First-principles data

1. SnFe₃Ge₂ [P6/mmm], uniaxial strain ε = -1.5% along [112̄0]: r2SCAN+SOC net moment 1.09 μB/atom
2. Mg₂RuInGa₂ [C2/m]: DFT-PBEsol energy of formation -0.19 eV/atom